Computed values

[revPBE] cubic Sc₃PbSe₄ (Pm3̄m, No. 221) (remark: doubtful: it includes the strain energy of another functional's geometry): energy of mixing from ScSe and PbSe in the Fm-3m structure = 166.7 meV/atom